[HSE06 with spin-orbit coupling where it matters] tetradymite-type Bi2Te2Se [R-3m]: electron effective mass = 0.22 mₑ
[r2SCAN+rVV10, without spin-orbit coupling, over all directions] AgZn2InTe4 [I-42m, tetragonal]: electron effective mass = 0.10 mₑ
[HSE06 with spin-orbit coupling where it matters, over all directions] CdSb2F8 [C2/m, monoclinic]: electron effective mass = 1.25 mₑ
[HSE06 with spin-orbit coupling where it matters] Ag2ReCl6 [R-3] (remark: without spin-orbit coupling): electron effective mass = 2.74 mₑ
[r2SCAN+rVV10, without spin-orbit coupling, over all directions] InGaSe3 [P61]: electron effective mass = 0.17 mₑ
[r2SCAN] KNbOI4 [C2]: electron effective mass = 1.66 mₑ
[r2SCAN, without spin-orbit coupling, over all directions] ZrW2O8 [C2/c, monoclinic]: electron effective mass = 2.18 mₑ
[r2SCAN] Sr7Mo4O19 [C2/m]: electron effective mass = 1.65 mₑ